Simulation summary

1. hexagonal zinc sulphide, -1.5% biaxial strain parallel to (0001), zero out-of-plane strain: PBE lowest optical phonon at the zone centre (negative if imaginary) 68.53 cm⁻¹, mean electronic relative permittivity 5.840; vs expt.: unstrained ZnS (phase not stated): electronic permittivity = 5.2 (optical dielectric constant)
2. Sb2S3 [R-3m]: PBE+D3 lowest optical phonon at the zone centre (negative if imaginary) 57.55 cm⁻¹
3. ScGaO3 [R32, No. 155]: SevenNet-l3i5 (machine-learned potential) lowest optical phonon at the zone centre (negative if imaginary) 155.7 cm⁻¹
4. ScPt2In3 [R3m, No. 160]: PET-OMat-S (machine-learned potential) lowest optical phonon at the zone centre (negative if imaginary) 54.80 cm⁻¹